First-principles data

r2SCAN predicts that PbMn4O8 (space group C2/m) has a net magnetic moment μ of 1.23 μ_B/atom.
PBE+D3(BJ) gives Sn2VS3Se3 (space group P3m1) a net magnetic moment μ of 0.12 μ_B/atom.